Calculated properties

CaF2 (Fm-3m), interstitial chromium by r2SCAN with HSE06 band edges (remark: a lower state may be missing; less sure for a partly filled d or f shell; an unsure finite-size correction; the host's gap may be too narrow) => transition level above valence band (+3/+2) 3.33 eV, transition level below conduction band (+3/+2) 6.11 eV, transition level above valence band (+2/+1) 5.72 eV, transition level below conduction band (+2/+1) 3.73 eV
an extra Sn atom in silicon-rich hydrogenated amorphous silicon nitride (SiN:H) with 13% H, mean over cells' lowest sites by PBEsol on r2SCAN geometries (remark: not checked against measurements; the glass is a bond-switching model) => transition level above valence band (+2/0) 0.43 eV
body-centered tetragonal NbO2 (I41/a), phosphorus at the oxygen position, occupying 16f with 3 Nb neighbours at an average 2.04 Å by DD-RSH-CAM (remark: a charge may not be stable; this method missed its lab check) => transition level above valence band (+1/0) 0.99 eV, transition level below conduction band (+1/0) 0.54 eV, transition level above valence band (0/-1) 1.15 eV, transition level below conduction band (0/-1) 0.38 eV
hexagonal La2O3 (P-3m1), Y on La's site next to a vacancy of O, in its lowest form at each charge by r2SCAN meta-GGA (remark: its two charges lie on unlike sites or axes; not checked against measurements) => transition level above valence band (+2/+1) 3.20 eV, pressure coefficient of the transition level's height above the valence band (+2/+1) 3 meV/GPa, pressure coefficient of the transition level's depth below the conduction band (+2/+1) -1 meV/GPa
HfSiO4 (I41/amd), interstitial Cu by G₀W₀@r2SCAN + r2SCAN relaxation energies (remark: a lower state may be missing; less sure for a partly filled d or f shell; the carriers may be the host's own; the host's gap may be too narrow; not converged with the cell's size; not checked against measurements) => transition level above valence band (+2/+1) 2.59 eV, transition level above valence band (+1/-1) 6.24 eV
α-Ge, tin–sulfur defect pair (Sn(Ge)–S(Ge)), total magnetic moment 1 μB for q = +1 and 0 μB for q = 0 by HSE06 hybrid DFT (remark: it has rearranged away from the named sites) => transition level above valence band (+1/0) 0.46 eV, transition level below conduction band (+1/0) 0.33 eV
In3AlAs4 (P-43m), niobium at the aluminum position, atomically ordered alloy by HSE06 hybrid DFT (remark: spin-orbit coupling matters here, and is left out; less sure for a partly filled d or f shell; a charge may not be stable) => transition level above valence band (+2/+1) 0.19 eV, transition level below conduction band (+2/+1) 0.85 eV
alpha-Al2O3, platinum at the aluminum position, total magnetic moment 1 μB for q = -2 and 0 μB for q = -3 by DD-r2SCAN (remark: one charge is never the lowest (negative U)) => transition level above valence band (-2/-3) 7.35 eV, transition level below conduction band (-2/-3) 2.80 eV
zircon (ZrSiO4), cadmium at the zirconium position by HSE06 hybrid DFT (remark: the host's gap may be too narrow) => transition level above valence band (0/-2) 1.01 eV, transition level below conduction band (0/-2) 5.45 eV
substitutional W on the Hf site adjacent to a S vacancy in freestanding single-layer 1T-HfS2 by rev-vdW-DF2 (remark: such values missed their lab check) => transition level above valence band (0/-1) 1.29 eV, transition level below conduction band (0/-1) -0.07 eV, transition level relative to the vacuum level (0/-1) -5.23 eV
rhombohedral LiNbO3 (R3c), interstitial gold by r2SCAN with HSE06 band edges (remark: a lower state may be missing; spin-orbit coupling matters here, and is left out; less sure for a partly filled d or f shell; an unsure finite-size correction; the host's gap is unsure; the guest may have taken a host atom's site) => transition level above valence band (+5/+3) 1.92 eV, transition level below conduction band (+5/+3) 3.11 eV
Zn4SeS3 (P-43m), interstitial chlorine, atomically ordered alloy by DD-RSH-CAM (remark: a lower state may be missing; the guest may have taken a host atom's site; this method missed its lab check) => transition level above valence band (+1/-1) 1.94 eV, transition level below conduction band (+1/-1) 1.76 eV
MgZn7Se8 (F-43m), interstitial tantalum, atomically ordered alloy by r2SCAN with HSE06 band edges (remark: a lower state may be missing; spin-orbit coupling matters here, and is left out; less sure for a partly filled d or f shell; the host's gap may be too narrow) => transition level above valence band (+2/+1) 1.97 eV, transition level below conduction band (+2/+1) 0.53 eV
wurtzite GaN (P63mc), Mn on Ga's site next to a vacancy of N, net spin 4 μB at charge +3 and 3 μB at charge +2 by DD-r2SCAN => transition level above valence band (+3/+2) 0.60 eV, transition level below conduction band (+3/+2) 3.09 eV
Bi3SbTe6 (R-3m), boron at the tellurium position, ordered alloy, Wyckoff position 3a, coordinated by 6 Bi at an average distance of 3.26 Å by DD-RSH-CAM (remark: spin-orbit coupling matters here, and is left out; a charge may not be stable; an unsure finite-size correction; this method missed its lab check) => transition level above valence band (+5/+1) 0.24 eV, transition level below conduction band (+5/+1) 0.32 eV
m-ZrO2, arsenic at the oxygen position, O site with 4 Zr ligands, mean bond length 2.21 Å, net spin moment 0 μB when the charge is +5 and 1 μB when it is +4, metastable geometry at charge +5 by r2SCAN meta-GGA (remark: it has rearranged away from the named sites; one charge is never the lowest (negative U); an unsure charge correction; this method missed its lab check) => transition level above valence band (+5/+4) 0.99 eV, transition level below conduction band (+5/+4) 3.16 eV
cubic SrTiO3 (Pm-3m), platinum at the strontium position by HSE06 hybrid DFT (remark: spin-orbit coupling matters here, and is left out; less sure for a partly filled d or f shell; the host's gap is unsure) => transition level above valence band (+2/0) 1.38 eV, transition level below conduction band (+2/0) 1.95 eV
beta-Si3N4, magnesium–hafnium defect pair (Mg(Si)–Hf(Si)), total spin moment of 1 μB in the +1 charge state and 0 μB in the 0 charge state, with a metastable structure in the 0 charge state by HISS (remark: this method missed its lab check) => transition level above valence band (+1/0) 0.66 eV, transition level below conduction band (+1/0) 5.96 eV
B-Nb2O5 (C2/c), Sc on Nb's site by r2SCAN with HSE06 band edges (remark: less sure for a partly filled d or f shell; the host's gap is unsure) => transition level above valence band (0/-2) 1.28 eV
InGaZnO4 (P2/m), tungsten–tin defect pair (W(In)–Sn(In)), with cation order, pair on In (6×O, ⟨d⟩ = 2.19 Å) and In (6×O, ⟨d⟩ = 2.19 Å), m = 1 μB (q = +3), 2 μB (q = +2), metastable structure for q = +2 by r2SCAN meta-GGA (remark: the pair isn't bound at some charges; this method missed its lab check) => transition level above valence band (+3/+2) 1.56 eV, transition level below conduction band (+3/+2) 0.23 eV
beta-Ga2O3 (C2/m), vacancy–carbon defect pair (V(O)–C(O)), O sites: CN = 4 to Ga, d_avg = 2.01 Å, and CN = 3 to Ga, d_avg = 1.87 Å, M = 1 μB (q = +3), 0 μB (q = +2) by HISS (remark: one charge is never the lowest (negative U); the pair isn't bound at some charges; this method missed its lab check) => transition level above valence band (+3/+2) 1.78 eV, transition level below conduction band (+3/+2) 3.61 eV
zinc-blende GaP, bromine at the phosphorus position by HSE06 hybrid DFT => transition level above valence band (+2/+1) 1.64 eV, transition level below conduction band (+2/+1) 0.62 eV, transition level above valence band (+1/0) 1.96 eV, transition level below conduction band (+1/0) 0.30 eV
Ga7AlAs8 (F-43m), iridium at the gallium position, ordered alloy, Wyckoff position 4a, coordinated by 4 As at an average distance of 2.46 Å by DD-RSH-CAM (remark: spin-orbit coupling matters here, and is left out; less sure for a partly filled d or f shell; a charge may not be stable) => transition level above valence band (+2/+1) 0.16 eV, transition level below conduction band (+2/+1) 1.55 eV, transition level above valence band (-1/-2) 1.54 eV, transition level below conduction band (-1/-2) 0.17 eV
YAG (Y3Al5O12), interstitial chlorine by DD-RSH-CAM (remark: a lower state may be missing; the host's gap may be too wide; the guest may have taken a host atom's site; this method missed its lab check) => transition level above valence band (+3/+2) 2.14 eV, transition level above valence band (+2/+1) 2.50 eV, transition level above valence band (+1/0) 3.78 eV, transition level below conduction band (+1/0) 4.30 eV